Simulation summary

rev-vdW-DF2 run on reaction Hacac* → acac* + H* on Al/Rh-terminated RhAl(110), Hacac: acetylacetone (enol), acac: acetylacetonate (remark: this method missed its lab check) finished: activation barrier from the adsorbed reactant = 0.37 eV, energy of the transition state relative to the gas-phase reactant = -0.83 eV
r²SCAN run on amorphous InGaO_x (In/Ga = 3/1), O atom (bonded to 3 In; 3.14 Å from the defect) at an O vacancy (charge 0; the missing O was bonded to 2 In and 2 Ga; nearest metals Ga at 1.8 Å, In at 1.9 Å, Ga at 2.2 Å, In at 2.7 Å and Ga at 3.3 Å) (remark: such values missed their lab check; a learned potential made the glass; it may ionize in a larger cell) finished: quadrupole coupling C_Q of ¹⁷O = -3.51 MHz, field-gradient asymmetry η = 0.60
RPBE on r2SCAN geometries run on molybdenum carbide Mo2C (Pbcn), vacancy-mediated migration of ruthenium, substituting for Mo, with an Mo vacancy partner, cell setting a < c < b (remark: not checked against measurements) finished: solute-vacancy binding energy (positive if they attract) = 0.36 eV
ωB97X-D3(BJ) run on gaseous WSCl2⁻, doublet, anion of: dichlorosulfidotungsten (remark: a ground state's spin is unsure) finished: harmonic wavenumber (mode 1 of 6 in ascending order) = 89 cm-1, harmonic wavenumber (mode 2 of 6 in ascending order) = 95 cm-1, harmonic wavenumber (mode 3 of 6 in ascending order) = 107 cm-1, harmonic wavenumber (mode 4 of 6 in ascending order) = 355 cm-1, harmonic wavenumber (mode 5 of 6 in ascending order) = 361 cm-1, harmonic wavenumber (mode 6 of 6 in ascending order) = 551 cm-1